DFT results

formula  symmetry  method  colour CIELAB (L*)  colour CIELAB (a*)  colour CIELAB (b*)  colour CIELAB (C*)
SrZnGe  P-6m2  DFT (r2SCAN)  75  -5  21  22
Ti₂MnPt  Fm-3m, cubic  DFT (r2SCAN)  78  -3  11  11
TiV4Fe5  P4/mmm  DFT (r2SCAN)  74  2  -4  5
Ta₃Zn₄  I4/mmm, tetragonal  DFT (r2SCAN)  76  0.00  1  1